According to r2SCAN, Ag on In's site in ZnInGaO4 (space group R3m) (ordered model, neutral, 2 unpaired electrons) has a distance from Ag to O (the 6 nearest O) of 2.21 Å and a stretching force constant between Ag and O (the 6 nearest O) of 4.1 eV/Å².